HSE06 gives the Cr interstitial in Si (silicon) (charge +1, spin 5/2, about Td symmetry, nucleus: Si with 4 Si at 2.36 Å, 6.09 Å from the atom with the most spin, mean of 24 alike) (remark: the isotropic part lacks core polarization) an isotropic ²⁹Si hyperfine coupling a of -0.55 MHz and an axial ²⁹Si hyperfine coupling b (A∥ = a + 2b) of -0.12 MHz.
r2SCAN predicts that a Si dangling bond (backed by three O) with added F near the interface of SiO2 on Si0.75Ge0.25(110) strained to Si (depth in a-SiO2 = 4.3 Å, relative to interface 2) (remark: one site in one model; the site was built around H, so may be tight; a lower structure may be missing; not checked against measurements) has a binding energy (positive if bound) relative to interstitial F 5.9 Å into the amorphous SiO2 (Fermi level at the VBM of Si0.75Ge0.25) of 3.65 eV, a binding energy (positive if bound) relative to interstitial F 5.9 Å into the amorphous SiO2 (Fermi level at mid-gap of Si0.75Ge0.25) of 3.65 eV and a binding energy (positive if bound) relative to interstitial F 5.9 Å into the amorphous SiO2 (Fermi level at the CBM of Si0.75Ge0.25) of 3.39 eV.
r2SCAN+rVV10 predicts that an extra S atom on the Se side of free-standing Janus monolayer WSSe in the 2H phase (remark: the same atoms are lower as another defect; not checked against measurements) has a formation energy when neutral (from α-S) of 1.47 eV.
harmonic transition-state theory on rev-vdW-DF2 gives the dissociation of adsorbed Al(N(CH3)2)2Br into adsorbed Al(N(CH3)2)2 and Br on Al-terminated Al3Ti(110) (remark: this method missed its lab check on barriers) a log10 of the forward rate constant in s⁻¹ (200 °C) of 9.5, a log10 of the forward rate constant in s⁻¹ (300 °C) of 10.1, a log10 of the forward rate constant in s⁻¹ (400 °C) of 10.5, a log10 of the backward rate constant in s⁻¹ (300 °C, per site at unit coverages) of 11.2 and a log10 of the reaction probability per collision from the gas (300 °C) of 0.0.
scalar-relativistic CCSD(T) gives an isolated neutral Be–Rh atom pair (lowest potential curve found, separated-atom asymptote set to zero) (remark: not checked against measurements) an interaction energy (0.9 Å apart) of 46.20 eV, an interaction energy (1 Å apart) of 27.27 eV, an interaction energy (1.1 Å apart) of 16.03 eV, an interaction energy (1.2 Å apart) of 9.248 eV, an interaction energy (1.3 Å apart) of 4.575 eV and an interaction energy (1.4 Å apart) of 1.604 eV.
HSE06 ΔSCF on r2SCAN+rVV10 geometries gives a surface Hf atom (bonded to 6 O, and to N of the adsorbate; 1.6 Å below the adsorbate-free surface's top heavy atom) beside intact adsorbed imidazole on OH-terminated m-HfO2(-111) (terminal OH: 2.3 nm⁻², bridging OH: 2.3 nm⁻²) (surface concentration Γ = 0.76 nm⁻²) (remark: its lab check passed, but had no case like this; less sure for a transition metal in a compound) a core-level Hf 4f7/2 binding-energy shift (relative to the substrate's own line) of 0.19 eV.
HSE06 gives monoclinic (P21/c) Hf0.5Zr0.5O2 with Sc on 3.12% of the cation sites and P on 3.12% of the cation sites (stress-free, one quasi-random Hf15Zr15ScPO64 cell) (remark: not checked against measurements) a computed band gap (counting any defect levels) of 5.48 eV.
harmonic transition-state theory on optB88-vdW//rev-vdW-DF2 gives the elementary step Ni(CH3CH(CH3)NCHCNCH(CH3)CH3)_ad → Ni_ad + CH3CH(CH3)NCHCNCH(CH3)CH3_ad on silicon-terminated NiSi2(111) (remark: the same calculation in rev-vdW-DF2 missed its lab check on barriers; no saddle, as the path falls straight to the products) a log10 of the forward rate constant in s⁻¹ (200 °C) of 6.1, a log10 of the forward rate constant in s⁻¹ (300 °C) of 7.1, a log10 of the forward rate constant in s⁻¹ (400 °C) of 7.9 and a log10 of the backward rate constant in s⁻¹ (300 °C, per site at unit coverages) of 5.8.
HISS predicts that a Hg substitutional on Si in alpha-quartz silica (space group P3_221, no. 154) (N↑ − N↓ equivalent to 0 μB at q = 0 and 1 μB at q = -1, higher-lying local minimum at q = -1) (remark: a lower electronic state was found; such values missed their lab check) has a vertical photoionization energy (electron release from charge -1) of 7.48 eV and a vertical emission energy if radiative (hole capture at charge -1) of 1.49 eV.
LAK ΔSCF on r2SCAN geometries gives an O atom (neighbours Ga at 1.90 Å (which has 4 O), In at 2.12 Å (5 O), In at 2.30 Å (5 O), In at 2.59 Å (6 O); 3.93 Å from the defect) at an O vacancy (charge +2; the missing O was bonded to 1 In, 1 Ga and 1 Zn; nearest metals In at 2.2 Å, Ga at 2.4 Å, Zn at 2.7 Å, Zn at 2.8 Å and In at 3.2 Å) in amorphous InGaZnO4 (remark: not checked against measurements; a learned potential made the glass; without the cell's charged background, about 0.2 eV higher per unit of positive charge) a core-level O 1s binding-energy shift (relative to its element's mean in the defect-free film) of 0.46 eV.
LAK on r2SCAN geometries predicts that an O atom (bonded to 2 In and 1 Zn at 1.99 to 2.10 Å) in amorphous In-Zn oxide (In:Zn = 1:5) (defect-free, quenched sample 2) (remark: such values missed their lab check; a learned potential made the glass) has a quadrupole coupling C_Q of ¹⁷O of -4.25 MHz.
ωB97M-V//ωB97X-D3(BJ) predicts that the gas-phase ion-pair formation e⁻ + GaMe2(NHtBu) → GaMe2⁻ + NHtBu⁺ (rearranged) + e⁻ (remark: not checked against measurements) has a thermochemical threshold energy at 0 K of 7.63 eV.
HSE06 predicts that an O vacancy with added H near the interface of SiO2 on the polar faces of GaN (0.7 Å into the amorphous SiO2 from interface 1, the Ga face, (0001), of GaN against SiO2) (remark: one site in one model; a metastable level; this method missed its lab check) has a transition level above valence band of GaN (+1/0) of 2.82 eV.
PBEsol predicts that tetragonal Rh2SrGe2 (space group I4/mmm, no. 139) (at the r2SCAN equilibrium geometry) has a ballistic conductance per area (across the (001) plane) of 0.410 ×10¹⁵ S/m², a ballistic conductance per area (across the (100) plane) of 0.324 ×10¹⁵ S/m², a ballistic conductance per area (across the (110) plane) of 0.325 ×10¹⁵ S/m², a ballistic conductance per area (across the (101) plane) of 0.351 ×10¹⁵ S/m² and a ballistic conductance per area (across the (111) plane) of 0.333 ×10¹⁵ S/m².
r2SCAN on r2SCAN+rVV10 geometries gives a surface O atom (bonded to 3 Ir, and to Al of the adsorbate; 0.1 Å above the adsorbate-free surface's top heavy atom) beside intact adsorbed AlEt3 on p(2×2)-O/Ir(111) (0.25 ML, fcc hollow) (surface concentration Γ = 0.98 nm⁻²) (remark: at best metastable, as a reacted form is lower) a Bader charge of O (ground state) of -1.11 e and a Bader charge of O (with the core hole, counting its charge) of -0.79 e.
LAK on r2SCAN geometries gives an O atom (bonded to 2 In and 2 Zn; 3.05 Å from the defect) (the lower in coupling of 2 such) at an O vacancy (charge 0; the missing O was bonded to 1 In, 1 Ga and 2 Zn; nearest metals In at 1.5 Å, Zn at 2.2 Å, Zn at 2.3 Å, Ga at 2.7 Å and Zn at 3.5 Å) in amorphous multicomponent oxide with In, Ga and Zn cations in a mole ratio of 1:1:2 (remark: such values missed their lab check; a learned potential made the glass) a quadrupole coupling C_Q of ¹⁷O of 1.49 MHz.